Calculated properties

## Y4CS3 in I4/mmm, Cl(S) (site 1 of 2), 1/12 substitution
DFT (r2SCAN) results
substitution energy: 1.33 eV

## Sr3RhIn3Sn2 in P31m, neutral Sn vacancy, 27-atom cell
N12 results
remark: doubtful: the average over energy may be far from the value at the Fermi level itself, and can even change the other way
density of states within about 0.4 eV of the Fermi level: 0.581 states/eV per atom

## CoAuSn4, (10-10) film, about 8 Å thick ({211} on the underlying cubic axes), with Bi for the outermost Sn
BEEF-vdW results
remark: doubtful: a label or description may not fit the structure that was computed
density of states within about 0.2 eV of the Fermi level: 0.533 states/eV per atom

## Ti2WIn in P4/mmm, neutral Ti(In), 32 atoms per supercell, pure elements as reference
TM results
remark: doubtful: it includes the strain energy of another functional's geometry
formation energy: 1.22 eV